Relaxed structures from a DFT study of the reaction O-H* + TiI4 → O-TiI3* + HI (first ligand exchange) on hydroxylated α-Al2O3(0001), with 15.3 bridging OH per nm²

They can include metastable forms, forms that only their symmetry keeps from distorting, and reference structures, such as a clean host or a free molecule. Many lattices were held, and may come from another functional. Learned potentials proposed many of the starting structures, and made any amorphous part.

A slab (49 Al, 21 H, 4 I, 84 O and 1 Ti atoms), relaxed in r2SCAN+rVV10 with the first 35 atoms held:
159
Lattice="12.5758 0 0 -6.2879 10.891 0 0 0 25" pbc="T T F"
Al 0.001 0 6
Al 8.085 1.556 6
Al 3.594 3.112 6
Al -0.897 4.668 6
Al 7.187 6.224 6
Al 2.696 7.78 6
Al -1.796 9.335 6
O 11.002 0.59 6.137
O 1.299 1.069 6.137
O 3.871 1.453 6.137
O 6.511 2.146 6.137
O 9.383 2.625 6.137
O -0.621 3.009 6.137
O 2.019 3.702 6.137
O 4.892 4.181 6.137
O 7.464 4.565 6.137
O -2.472 5.258 6.137
O 0.401 5.737 6.137
O 2.972 6.121 6.137
O 5.612 6.814 6.137
O -4.091 7.293 6.137
O -1.519 7.677 6.137
O 1.121 8.369 6.137
O 3.994 8.848 6.137
O 6.565 9.233 6.137
O -3.37 9.925 6.137
O -0.498 10.404 6.137
O 2.074 10.789 6.137
Al 5.391 1.038 7.002
Al 0.899 2.594 7.002
Al 8.984 4.149 7.002
Al 4.492 5.705 7.002
Al 0.001 7.261 7.002
Al -4.491 8.817 7.002
Al 3.594 10.373 7.002
Al 2.696 0.518 7.278
Al 10.779 2.076 7.279
Al 6.29 3.631 7.279
Al 1.796 5.189 7.279
Al -2.693 6.742 7.279
Al 5.39 8.298 7.279
Al 0.899 9.854 7.279
O 4.274 0.069 8.282
O 6.786 0.56 8.278
O 9.598 0.932 8.278
O -0.215 1.622 8.278
O 2.295 2.114 8.278
O 5.105 2.486 8.278
O 7.87 3.177 8.28
O 10.384 3.669 8.277
O 0.615 4.042 8.278
O 3.377 4.735 8.277
O 5.891 5.226 8.274
O 8.702 5.598 8.276
O -1.114 6.292 8.278
O 1.398 6.784 8.275
O 4.211 7.156 8.276
O 6.972 7.844 8.28
O -3.094 8.339 8.276
O -0.283 8.715 8.276
O 2.481 9.403 8.279
O 4.991 9.893 8.275
O -4.775 10.267 8.278
Al 3.592 3.114 9.143
Al 7.191 6.218 9.149
Al 6.286 10.889 9.144
Al 8.086 1.553 9.151
Al -0.897 4.67 9.155
Al 2.696 7.779 9.152
Al -1.795 9.334 9.152
Al 5.386 1.041 9.608
Al 0.895 2.597 9.604
Al 8.988 4.146 9.608
Al 4.49 5.709 9.604
Al -0.001 7.266 9.608
Al -4.493 8.812 9.605
Al 3.587 10.37 9.607
O 8.358 0.123 10.461
O 11.183 0.47 10.463
O 1.104 0.963 10.466
O 3.859 1.685 10.468
O 6.694 2.034 10.466
O 9.2 2.517 10.466
O -0.616 3.22 10.469
O 2.199 3.596 10.466
O 4.714 4.073 10.45
O 7.467 4.786 10.459
O -2.279 5.135 10.461
O 0.213 5.631 10.454
O 2.973 6.356 10.45
O 5.801 6.693 10.464
O 8.303 7.183 10.462
O -1.522 7.909 10.457
O 1.306 8.268 10.459
O 3.809 8.743 10.464
O 6.56 9.447 10.457
O -3.19 9.815 10.462
O -0.692 10.306 10.467
Al 2.684 0.52 11.37
Al 10.783 2.068 11.39
Al 6.295 3.627 11.383
Al 1.799 5.221 11.387
Al -2.68 6.734 11.377
Al 5.39 8.277 11.385
Al 0.895 9.857 11.389
Al 8.066 1.575 11.72
Al 3.585 3.153 11.697
Al -0.889 4.67 11.731
Al 7.176 6.234 11.718
Al 2.676 7.814 11.726
Al -1.828 9.367 11.723
Al 6.249 10.868 11.705
O 4.039 0.014 12.619
O 6.934 0.451 12.603
H 4.798 0.625 12.646
O 9.607 1.1 12.57
O -0.437 1.483 12.635
H 0.398 1.968 12.647
O 2.389 2.066 12.613
O 5.102 2.655 12.566
O 7.663 3.097 12.624
O -2.015 3.543 12.612
H 8.414 3.717 12.643
O 0.654 4.344 12.634
O 3.192 4.676 12.582
O 6.048 5.103 12.607
H 3.935 5.304 12.616
O 8.719 5.76 12.56
O -1.313 6.212 12.59
O 1.528 6.704 12.568
H -0.546 6.811 12.62
O 4.215 7.31 12.56
O 6.769 7.754 12.623
O -2.946 8.224 12.605
H 7.531 8.359 12.638
O -0.288 8.901 12.568
O 2.27 9.333 12.625
O 5.136 9.748 12.605
O -4.768 10.448 12.551
H 3.017 9.958 12.651
H 1.081 3.515 12.874
H 7.315 0.167 13.439
H 6.452 4.813 13.43
H 1.761 6.358 13.434
H -2.549 7.936 13.432
H 5.525 9.468 13.438
H 9.766 1.377 13.474
H 2.768 1.778 13.451
H 5.261 2.933 13.469
H -1.642 3.307 13.467
H 8.899 6.003 13.469
H 4.37 7.553 13.474
H -0.104 9.123 13.481
H -4.574 10.621 13.472
I -0.035 2.627 15.923
I 3.214 5.251 15.929
I -0.645 6.784 15.889
Ti 0.825 4.893 16.726
I 0.783 4.905 19.27

A slab (49 Al, 21 H, 4 I, 84 O and 1 Ti atoms), relaxed in r2SCAN+rVV10 with the first 35 atoms held:
159
Lattice="12.5758 0 0 -6.2879 10.891 0 0 0 25" pbc="T T F"
Al 0.001 0 6
Al 8.085 1.556 6
Al 3.594 3.112 6
Al -0.897 4.668 6
Al 7.187 6.224 6
Al 2.696 7.78 6
Al -1.796 9.335 6
O 11.002 0.59 6.137
O 1.299 1.069 6.137
O 3.871 1.453 6.137
O 6.511 2.146 6.137
O 9.383 2.625 6.137
O -0.621 3.009 6.137
O 2.019 3.702 6.137
O 4.892 4.181 6.137
O 7.464 4.565 6.137
O -2.472 5.258 6.137
O 0.401 5.737 6.137
O 2.972 6.121 6.137
O 5.612 6.814 6.137
O -4.091 7.293 6.137
O -1.519 7.677 6.137
O 1.121 8.369 6.137
O 3.994 8.848 6.137
O 6.565 9.233 6.137
O -3.37 9.925 6.137
O -0.498 10.404 6.137
O 2.074 10.788 6.137
Al 5.39 1.038 7.002
Al 0.899 2.594 7.002
Al 8.984 4.149 7.002
Al 4.492 5.705 7.002
Al 0.001 7.261 7.002
Al -4.49 8.817 7.002
Al 3.594 10.373 7.002
Al 2.695 0.519 7.279
Al 10.78 2.075 7.279
Al 6.289 3.631 7.278
Al 1.797 5.187 7.278
Al -2.694 6.742 7.279
Al 5.39 8.299 7.279
Al 0.898 9.854 7.278
O 4.276 0.066 8.279
O 6.787 0.559 8.277
O 9.599 0.932 8.278
O -0.216 1.622 8.278
O 2.296 2.114 8.275
O 5.107 2.488 8.276
O 7.869 3.178 8.279
O 10.38 3.672 8.276
O 0.616 4.044 8.276
O 3.378 4.735 8.277
O 5.889 5.227 8.276
O 8.701 5.6 8.277
O -1.114 6.29 8.279
O 1.398 6.783 8.276
O 4.209 7.155 8.278
O 6.971 7.846 8.28
O -3.094 8.338 8.278
O -0.283 8.711 8.278
O 2.479 9.402 8.279
O 4.991 9.894 8.277
O -4.774 10.266 8.278
Al 8.086 1.555 9.15
Al 3.594 3.11 9.147
Al -0.896 4.666 9.149
Al 7.188 6.222 9.15
Al 2.696 7.779 9.149
Al -6.287 10.89 9.149
Al -1.795 9.334 9.151
Al 5.388 1.037 9.606
Al 0.896 2.594 9.607
Al 8.982 4.15 9.606
Al 4.489 5.706 9.606
Al -0.003 7.262 9.606
Al -4.494 8.817 9.608
Al 3.59 10.373 9.607
O 8.36 0.122 10.46
O 11.186 0.476 10.465
O 1.11 0.962 10.46
O 3.869 1.677 10.457
O 6.696 2.033 10.462
O 9.196 2.52 10.463
O -0.625 3.232 10.456
O 2.207 3.592 10.457
O 4.704 4.076 10.46
O 7.463 4.789 10.457
O -2.287 5.146 10.465
O 0.212 5.631 10.46
O 2.97 6.344 10.459
O 5.797 6.7 10.466
O 8.297 7.188 10.465
O -1.521 7.901 10.461
O 1.305 8.258 10.463
O 3.805 8.743 10.461
O 6.564 9.456 10.462
O -3.186 9.813 10.466
O -0.686 10.299 10.464
Al 2.695 0.518 11.382
Al 10.781 2.073 11.383
Al 6.289 3.628 11.377
Al 1.796 5.184 11.381
Al -2.692 6.741 11.384
Al 5.39 8.296 11.383
Al 0.899 9.852 11.384
Al 12.554 0.019 11.717
Al 8.063 1.575 11.717
Al 3.572 3.132 11.712
Al -0.92 4.687 11.717
Al 7.166 6.243 11.718
Al 2.67 7.798 11.715
Al -1.819 9.357 11.719
O 0.625 4.204 12.546
O 6.941 0.442 12.607
H 4.818 0.606 12.645
O 9.605 1.099 12.563
O -0.423 1.541 12.623
O 2.438 2.002 12.587
H 0.332 2.157 12.636
O 5.114 2.654 12.554
O 7.662 3.097 12.623
O -2.041 3.553 12.608
H 8.418 3.71 12.643
O 3.169 4.649 12.629
O 6.047 5.103 12.602
O 8.708 5.766 12.563
O -1.319 6.208 12.626
O 1.545 6.664 12.598
H -0.561 6.82 12.644
O 4.211 7.325 12.563
O 6.762 7.761 12.629
O -2.94 8.22 12.608
H 7.516 8.377 12.65
O -0.277 8.881 12.565
O 2.271 9.319 12.624
O 5.144 9.775 12.608
H 3.025 9.935 12.644
O -4.769 10.435 12.566
O -2.222 10.878 12.627
H 3.92 5.268 12.652
H 7.346 0.155 13.43
H 2.812 1.736 13.432
H -1.634 3.264 13.429
H 6.462 4.791 13.411
H 1.92 6.382 13.438
H -2.533 7.929 13.429
H 5.552 9.488 13.43
H 9.771 1.366 13.468
H 5.277 2.905 13.465
H 0.809 4.431 13.459
H 8.878 6.026 13.469
H 4.35 7.622 13.464
H -0.109 9.147 13.47
H -4.602 10.71 13.468
I 5.064 5.974 15.891
I 3.829 1.983 16.044
I 0.98 5.109 16.13
Ti 3.328 4.366 16.81
I 3.461 4.39 19.347

A slab (49 Al, 21 H, 4 I, 84 O and 1 Ti atoms), relaxed in r2SCAN+rVV10 with the first 35 atoms held:
159
Lattice="12.5758 0 0 -6.2879 10.891 0 0 0 25" pbc="T T F"
Al 0.001 0 6
Al 8.085 1.556 6
Al 3.594 3.112 6
Al -0.897 4.668 6
Al 7.187 6.224 6
Al 2.696 7.78 6
Al -1.796 9.335 6
O 11.002 0.59 6.137
O 1.299 1.069 6.137
O 3.871 1.453 6.137
O 6.511 2.146 6.137
O 9.383 2.625 6.137
O -0.621 3.009 6.137
O 2.019 3.702 6.137
O 4.892 4.181 6.137
O 7.464 4.565 6.137
O -2.472 5.258 6.137
O 0.401 5.737 6.137
O 2.972 6.121 6.137
O 5.612 6.814 6.137
O -4.091 7.293 6.137
O -1.519 7.677 6.137
O 1.121 8.369 6.137
O 3.994 8.848 6.137
O 6.565 9.233 6.137
O -3.37 9.925 6.137
O -0.498 10.404 6.137
O 2.074 10.789 6.137
Al 5.391 1.038 7.002
Al 0.899 2.594 7.002
Al 8.984 4.149 7.002
Al 4.492 5.705 7.002
Al 0.001 7.261 7.002
Al -4.491 8.817 7.002
Al 3.594 10.373 7.002
Al 2.696 0.52 7.274
Al 10.778 2.077 7.278
Al 6.291 3.631 7.279
Al 1.797 5.189 7.28
Al -2.694 6.739 7.279
Al 5.388 8.296 7.279
Al 0.901 9.854 7.278
O 4.275 0.065 8.279
O 6.788 0.556 8.277
O 9.599 0.93 8.277
O -0.215 1.623 8.273
O 2.296 2.115 8.278
O 5.106 2.486 8.274
O 7.872 3.178 8.275
O 10.382 3.673 8.272
O 0.616 4.044 8.279
O 3.373 4.737 8.278
O 5.889 5.228 8.277
O 8.7 5.599 8.274
O -1.112 6.293 8.278
O 1.399 6.784 8.278
O 4.209 7.155 8.28
O 6.97 7.845 8.281
O -3.096 8.34 8.276
O -0.28 8.715 8.276
O 2.481 9.402 8.281
O 4.992 9.889 8.274
O -4.775 10.266 8.279
Al 3.595 3.121 9.145
Al -1.789 9.329 9.137
Al 6.279 10.889 9.129
Al 8.092 1.558 9.153
Al -0.901 4.671 9.158
Al 7.189 6.216 9.154
Al 2.696 7.778 9.158
Al 5.407 1.042 9.597
Al 0.884 2.61 9.602
Al 8.989 4.15 9.611
Al 4.491 5.711 9.615
Al 0.003 7.258 9.615
Al -4.499 8.796 9.6
Al 3.585 10.37 9.614
O 1.106 0.957 10.445
O 3.868 1.674 10.446
O 6.708 2.037 10.443
O 4.704 4.07 10.446
O -1.527 7.907 10.448
O 8.358 0.122 10.467
O 11.191 0.478 10.45
O 9.205 2.517 10.463
O -0.631 3.231 10.451
O 2.206 3.57 10.481
O 7.464 4.787 10.457
O -2.283 5.146 10.463
O 0.221 5.625 10.461
O 2.972 6.348 10.467
O 5.799 6.703 10.476
O 8.299 7.176 10.455
O 1.303 8.265 10.466
O 3.811 8.742 10.469
O 6.573 9.451 10.473
O -3.188 9.82 10.459
O -0.704 10.312 10.48
Al 2.693 0.535 11.245
Al 10.784 2.075 11.395
Al 6.294 3.625 11.383
Al 1.807 5.194 11.41
Al -2.693 6.74 11.4
Al 5.376 8.282 11.417
Al 0.903 9.859 11.42
Al 8.063 1.576 11.722
Al 3.593 3.132 11.723
Al -0.9 4.683 11.729
Al 7.179 6.222 11.723
Al 2.664 7.805 11.73
Al -1.798 9.34 11.699
Al 6.264 10.875 11.683
O -0.358 1.523 12.519
O 5.128 2.628 12.49
O 0.652 4.208 12.547
O 6.906 0.463 12.585
O 9.6 1.109 12.584
O 7.664 3.099 12.61
O -2.023 3.548 12.61
H 8.411 3.721 12.646
O 3.169 4.632 12.617
O 6.034 5.101 12.596
O 8.716 5.773 12.573
O -1.328 6.211 12.608
O 1.535 6.674 12.594
O 4.194 7.342 12.604
O 6.805 7.778 12.555
O -2.971 8.27 12.558
O -0.284 8.906 12.557
O 2.269 9.329 12.623
H -4.543 9.505 12.624
O 5.168 9.776 12.601
O -4.683 10.485 12.625
O 4.024 0.043 12.655
H 4.801 0.651 12.68
O 2.452 1.913 12.653
H 1.549 2.305 12.667
H 3.93 5.232 12.706
H -0.578 6.827 12.677
H 3.008 9.961 12.665
H 5.256 2.73 13.444
H 7.145 0.236 13.488
H 9.675 1.394 13.497
H -0.435 1.569 13.485
H -1.719 3.385 13.509
H 0.805 4.279 13.495
H 6.343 4.787 13.451
H 8.916 5.993 13.485
H 1.829 6.414 13.471
H 4.265 7.663 13.506
H 6.73 7.856 13.515
H -2.71 8.098 13.476
H -0.207 9.074 13.504
H 5.444 9.655 13.524
Ti 2.648 0.423 14.297
I 0.728 2.234 15.516
I 4.343 2.151 15.608
I -1.921 9.439 15.559
I 7.076 9.514 15.559

A slab (49 Al, 20 H, 3 I, 84 O and 1 Ti atoms), relaxed in r2SCAN+rVV10 with the first 35 atoms held:
157
Lattice="12.5758 0 0 -6.2879 10.891 0 0 0 25" pbc="T T F"
Al 0.001 0 6
Al 8.085 1.556 6
Al 3.594 3.112 6
Al -0.897 4.668 6
Al 7.187 6.224 6
Al 2.696 7.78 6
Al -1.796 9.335 6
O 11.002 0.59 6.137
O 1.299 1.069 6.137
O 3.871 1.453 6.137
O 6.511 2.146 6.137
O 9.383 2.625 6.137
O -0.621 3.009 6.137
O 2.019 3.702 6.137
O 4.892 4.181 6.137
O 7.464 4.565 6.137
O -2.472 5.258 6.137
O 0.401 5.737 6.137
O 2.972 6.121 6.137
O 5.612 6.814 6.137
O -4.091 7.293 6.137
O -1.519 7.677 6.137
O 1.121 8.369 6.137
O 3.994 8.848 6.137
O 6.565 9.233 6.137
O -3.37 9.925 6.137
O -0.498 10.404 6.137
O 2.074 10.789 6.137
Al 5.391 1.038 7.002
Al 0.899 2.594 7.002
Al 8.984 4.149 7.002
Al 4.492 5.705 7.002
Al 0.001 7.261 7.002
Al -4.491 8.817 7.002
Al 3.594 10.373 7.002
Al 2.695 0.516 7.279
Al 10.777 2.073 7.279
Al 6.291 3.63 7.278
Al 1.798 5.189 7.274
Al -2.696 6.744 7.277
Al 5.392 8.299 7.28
Al 0.899 9.856 7.28
O 4.277 0.068 8.28
O 6.788 0.559 8.28
O 9.599 0.933 8.283
O -0.218 1.623 8.283
O 2.294 2.113 8.273
O 5.11 2.488 8.276
O 7.871 3.176 8.282
O 10.38 3.665 8.273
O 0.614 4.043 8.278
O 3.379 4.733 8.278
O 5.891 5.224 8.276
O 8.7 5.597 8.275
O -1.113 6.291 8.272
O 1.401 6.785 8.277
O 4.209 7.155 8.274
O 6.972 7.847 8.275
O -3.094 8.34 8.272
O -0.283 8.712 8.278
O 2.476 9.406 8.279
O 4.99 9.897 8.28
O -4.775 10.266 8.274
Al 3.599 3.103 9.134
Al -0.908 4.665 9.131
Al 8.087 1.553 9.16
Al 7.193 6.226 9.151
Al 2.701 7.792 9.151
Al -1.802 9.336 9.157
Al -6.285 10.885 9.156
Al 5.393 1.031 9.613
Al 0.885 2.574 9.601
Al 8.974 4.145 9.612
Al 4.513 5.707 9.596
Al -0.011 7.281 9.598
Al -4.493 8.819 9.609
Al 3.594 10.379 9.622
O 2.205 3.589 10.441
O -2.285 5.144 10.445
O 0.216 5.637 10.44
O 2.979 6.342 10.442
O 5.807 6.707 10.445
O -1.53 7.9 10.447
O 8.36 0.122 10.472
O 11.188 0.489 10.485
O 1.111 0.951 10.453
O 3.865 1.677 10.454
O 6.693 2.036 10.468
O 9.201 2.522 10.478
O -0.614 3.24 10.477
O 4.695 4.077 10.472
O 7.457 4.788 10.462
O 8.3 7.185 10.456
O 1.31 8.239 10.476
O 3.801 8.739 10.459
O 6.561 9.456 10.459
O -3.187 9.813 10.464
O -0.682 10.29 10.466
Al 1.812 5.197 11.222
Al 2.69 0.514 11.4
Al 10.771 2.076 11.427
Al 6.296 3.632 11.408
Al -2.701 6.742 11.38
Al 5.39 8.295 11.39
Al 0.901 9.848 11.406
Al 12.564 0.004 11.726
Al 8.052 1.574 11.732
Al 3.599 3.1 11.697
Al -0.919 4.697 11.686
Al 7.164 6.244 11.719
Al 2.673 7.786 11.742
Al -1.817 9.355 11.731
O 2.409 2.047 12.54
O 4.228 7.321 12.512
O -0.27 8.852 12.545
O 6.922 0.438 12.598
O 9.584 1.128 12.604
O -0.391 1.554 12.566
O 5.111 2.667 12.573
O 7.653 3.102 12.626
H 0.884 3.329 12.644
O -1.999 3.581 12.618
O 0.7 4.296 12.592
O 3.162 4.644 12.629
O 6.003 5.127 12.57
H 3.945 5.238 12.649
O 8.706 5.76 12.555
O -1.311 6.208 12.568
H -0.625 6.895 12.619
O 6.765 7.762 12.613
O -2.939 8.215 12.603
O 2.255 9.295 12.631
O 5.136 9.774 12.602
O -4.763 10.444 12.573
O -2.235 10.88 12.614
H 4.804 0.605 12.674
H 8.386 3.741 12.658
O 1.613 6.564 12.664
H 7.52 8.375 12.653
H 3.022 9.89 12.7
H 7.23 0.166 13.466
H 9.673 1.414 13.515
H -0.313 1.693 13.517
H 2.526 1.896 13.485
H 5.257 2.869 13.499
H -1.723 3.463 13.533
H 6.219 4.942 13.488
H 8.874 5.995 13.47
H 4.392 7.338 13.46
H -2.588 7.961 13.463
H -0.071 8.902 13.485
H 5.455 9.458 13.452
H -4.55 10.63 13.489
Ti 1.672 5.432 14.057
I 0.992 3.052 15.524
I 3.855 5.844 15.59
I 0.115 6.922 15.625

A slab (49 Al, 20 H, 3 I, 84 O and 1 Ti atoms), relaxed in r2SCAN+rVV10 with the first 35 atoms held:
157
Lattice="12.5758 0 0 -6.2879 10.891 0 0 0 25" pbc="T T F"
Al 0.001 0 6
Al 8.085 1.556 6
Al 3.594 3.112 6
Al -0.897 4.668 6
Al 7.187 6.224 6
Al 2.696 7.78 6
Al -1.796 9.335 6
O 11.002 0.59 6.137
O 1.299 1.069 6.137
O 3.871 1.453 6.137
O 6.511 2.146 6.137
O 9.383 2.625 6.137
O -0.621 3.009 6.137
O 2.019 3.702 6.137
O 4.892 4.181 6.137
O 7.464 4.565 6.137
O -2.472 5.258 6.137
O 0.401 5.737 6.137
O 2.972 6.121 6.137
O 5.612 6.814 6.137
O -4.091 7.293 6.137
O -1.519 7.677 6.137
O 1.121 8.369 6.137
O 3.994 8.848 6.137
O 6.565 9.233 6.137
O -3.37 9.925 6.137
O -0.498 10.404 6.137
O 2.074 10.789 6.137
Al 5.391 1.038 7.002
Al 0.899 2.594 7.002
Al 8.984 4.149 7.002
Al 4.492 5.705 7.002
Al 0.001 7.261 7.002
Al -4.491 8.817 7.002
Al 3.594 10.373 7.002
Al 2.696 0.516 7.28
Al 10.777 2.073 7.279
Al 6.291 3.63 7.28
Al 1.797 5.187 7.273
Al -2.696 6.744 7.278
Al 5.394 8.298 7.278
Al 0.898 9.858 7.279
O 4.276 0.072 8.283
O 6.786 0.562 8.278
O 9.598 0.931 8.278
O -0.216 1.621 8.28
O 2.295 2.117 8.282
O 5.107 2.491 8.28
O 7.872 3.176 8.28
O 10.385 3.665 8.277
O 0.613 4.041 8.281
O 3.374 4.733 8.28
O 5.889 5.222 8.277
O 8.704 5.596 8.276
O -1.115 6.293 8.274
O 1.398 6.782 8.276
O 4.206 7.153 8.27
O 6.978 7.843 8.273
O -3.09 8.341 8.273
O -0.282 8.713 8.279
O 2.475 9.405 8.274
O 4.991 9.894 8.272
O -4.772 10.268 8.273
Al 3.602 3.108 9.145
Al -0.907 4.67 9.136
Al 2.696 7.789 9.134
Al 6.291 10.881 9.149
Al 8.084 1.556 9.16
Al 7.196 6.22 9.157
Al -1.799 9.34 9.159
Al 5.392 1.04 9.621
Al 0.888 2.572 9.596
Al 8.976 4.143 9.618
Al 4.51 5.709 9.596
Al -0.016 7.282 9.601
Al -4.482 8.808 9.608
Al 3.589 10.38 9.608
O 0.206 5.631 10.436
O 2.976 6.343 10.447
O 5.811 6.709 10.43
O 3.814 8.736 10.437
O 6.568 9.45 10.446
O 8.358 0.124 10.459
O 11.189 0.471 10.466
O 1.105 0.953 10.461
O 3.863 1.691 10.471
O 6.685 2.045 10.474
O 9.206 2.515 10.468
O -0.604 3.218 10.489
O 2.19 3.603 10.464
O 4.673 4.089 10.48
O 7.463 4.784 10.462
O -2.277 5.136 10.46
O 8.313 7.179 10.463
O -1.527 7.904 10.457
O 1.312 8.245 10.472
O -3.181 9.813 10.461
O -0.679 10.295 10.466
Al 1.788 5.214 11.234
Al 2.693 0.508 11.385
Al 10.777 2.049 11.414
Al 6.28 3.645 11.436
Al -2.688 6.742 11.405
Al 5.414 8.281 11.371
Al 0.912 9.863 11.406
Al 8.058 1.589 11.732
Al 3.576 3.147 11.718
Al -0.925 4.651 11.701
Al 7.176 6.223 11.729
Al 2.726 7.816 11.698
Al -1.797 9.354 11.732
Al 6.257 10.861 11.715
O 2.359 2.045 12.54
O -1.255 6.204 12.516
O 4.248 7.292 12.5
O 6.927 0.449 12.59
O 9.593 1.093 12.567
O 5.067 2.708 12.619
O 7.643 3.097 12.617
H 1.009 3.412 12.612
O -1.999 3.527 12.626
O 0.658 4.321 12.644
O 6.046 5.116 12.594
O 8.716 5.76 12.571
O 1.581 6.641 12.627
O 6.777 7.76 12.596
O -2.928 8.223 12.608
H 7.531 8.373 12.628
O -0.244 8.874 12.563
O 2.283 9.303 12.61
O 5.122 9.737 12.575
O -4.767 10.44 12.557
O -2.237 10.888 12.611
H 4.793 0.622 12.689
O -0.468 1.444 12.668
H 8.353 3.752 12.71
O 3.074 4.66 12.706
H 5.163 5.509 12.665
H 0.677 7.029 12.688
H 3.034 9.921 12.676
H 0.359 1.884 12.885
H 4.378 7.433 13.446
H 5.434 9.464 13.442
H 7.222 0.214 13.474
H 9.766 1.308 13.485
H 2.598 1.87 13.463
H 5.259 3.084 13.484
H -1.651 3.29 13.492
H 8.758 5.969 13.506
H -1.274 6.248 13.485
H -2.647 8.045 13.51
H -0.099 9.018 13.503
H -4.574 10.605 13.482
Ti 2.083 5.238 14.092
I -0.021 6.538 15.543
I 1.746 3.04 15.624
I 3.917 6.287 15.682

A slab (49 Al, 20 H, 3 I, 84 O and 1 Ti atoms), relaxed in r2SCAN+rVV10 with the first 35 atoms held:
157
Lattice="12.5758 0 0 -6.2879 10.891 0 0 0 25" pbc="T T F"
Al 0.001 0 6
Al 8.085 1.556 6
Al 3.594 3.112 6
Al -0.897 4.668 6
Al 7.187 6.224 6
Al 2.696 7.78 6
Al -1.796 9.335 6
O 11.002 0.59 6.137
O 1.299 1.069 6.137
O 3.871 1.453 6.137
O 6.511 2.146 6.137
O 9.383 2.625 6.137
O -0.621 3.009 6.137
O 2.019 3.702 6.137
O 4.892 4.181 6.137
O 7.464 4.565 6.137
O -2.472 5.258 6.137
O 0.401 5.737 6.137
O 2.972 6.121 6.137
O 5.612 6.814 6.137
O -4.091 7.293 6.137
O -1.519 7.677 6.137
O 1.121 8.369 6.137
O 3.994 8.848 6.137
O 6.565 9.233 6.137
O -3.37 9.925 6.137
O -0.498 10.404 6.137
O 2.074 10.788 6.137
Al 5.39 1.038 7.002
Al 0.899 2.594 7.002
Al 8.984 4.149 7.002
Al 4.492 5.705 7.002
Al 0.001 7.261 7.002
Al -4.49 8.817 7.002
Al 3.594 10.373 7.002
Al 2.695 0.516 7.279
Al 10.777 2.073 7.279
Al 6.291 3.63 7.278
Al 1.798 5.189 7.274
Al -2.696 6.744 7.277
Al 5.392 8.299 7.28
Al 0.899 9.856 7.28
O 4.277 0.068 8.281
O 6.788 0.559 8.28
O 9.599 0.933 8.283
O -0.217 1.623 8.283
O 2.295 2.113 8.273
O 5.11 2.488 8.277
O 7.871 3.176 8.283
O 10.38 3.665 8.273
O 0.614 4.043 8.277
O 3.379 4.733 8.278
O 5.891 5.224 8.276
O 8.7 5.597 8.275
O -1.113 6.291 8.271
O 1.401 6.785 8.277
O 4.209 7.155 8.275
O 6.972 7.847 8.275
O -3.094 8.34 8.273
O -0.282 8.713 8.279
O 2.477 9.406 8.28
O 4.99 9.897 8.281
O -4.775 10.266 8.275
Al 3.599 3.104 9.135
Al -0.908 4.665 9.131
Al 8.087 1.553 9.161
Al 7.193 6.227 9.152
Al 2.701 7.792 9.151
Al -1.801 9.336 9.157
Al -6.286 10.885 9.156
Al 5.393 1.03 9.614
Al 0.886 2.574 9.601
Al 8.974 4.146 9.612
Al 4.514 5.708 9.596
Al -0.01 7.281 9.598
Al -4.493 8.819 9.61
Al 3.594 10.379 9.622
O 2.206 3.589 10.441
O -2.285 5.145 10.445
O 0.216 5.637 10.439
O 2.98 6.342 10.442
O 5.807 6.707 10.445
O -1.531 7.9 10.447
O 8.361 0.123 10.473
O 11.188 0.489 10.483
O 1.111 0.951 10.454
O 3.865 1.677 10.456
O 6.694 2.036 10.468
O 9.201 2.523 10.477
O -0.614 3.24 10.476
O 4.695 4.077 10.473
O 7.458 4.788 10.462
O 8.3 7.185 10.457
O 1.31 8.239 10.476
O 3.802 8.739 10.46
O 6.561 9.456 10.46
O -3.187 9.813 10.464
O -0.682 10.291 10.466
Al 1.813 5.196 11.22
Al 2.69 0.514 11.401
Al 10.771 2.077 11.425
Al 6.297 3.632 11.407
Al -2.701 6.743 11.381
Al 5.391 8.296 11.391
Al 0.901 9.848 11.407
Al 12.564 0.005 11.726
Al 8.053 1.573 11.734
Al 3.6 3.101 11.699
Al -0.919 4.699 11.686
Al 7.164 6.244 11.72
Al 2.673 7.786 11.742
Al -1.817 9.356 11.731
O 2.41 2.047 12.544
O 4.227 7.32 12.514
O -0.27 8.852 12.543
O 6.922 0.437 12.599
O 9.586 1.131 12.607
O -0.387 1.558 12.564
O 5.114 2.666 12.572
O 7.653 3.102 12.625
H 0.874 3.328 12.645
O -1.999 3.582 12.617
O 0.699 4.296 12.589
O 3.16 4.646 12.628
O 6.004 5.127 12.57
H 3.943 5.239 12.65
O 8.706 5.761 12.556
O -1.311 6.209 12.569
H -0.626 6.898 12.617
O 6.764 7.762 12.614
O -2.939 8.215 12.603
O 2.255 9.295 12.631
O 5.137 9.776 12.602
O -4.763 10.444 12.573
O -2.234 10.88 12.615
H 4.805 0.604 12.675
H 8.387 3.74 12.659
O 1.611 6.564 12.661
H 7.519 8.375 12.654
H 3.022 9.89 12.702
H 7.227 0.16 13.468
H 9.671 1.427 13.515
H -0.34 1.679 13.519
H 2.525 1.895 13.489
H 5.27 2.864 13.497
H -1.717 3.464 13.531
H 6.218 4.941 13.488
H 8.873 5.995 13.47
H 4.392 7.34 13.462
H -2.588 7.961 13.463
H -0.07 8.895 13.484
H 5.456 9.461 13.453
H -4.551 10.631 13.489
Ti 1.665 5.435 14.055
I 0.919 3.08 15.527
I 3.852 5.811 15.592
I 0.146 6.972 15.623
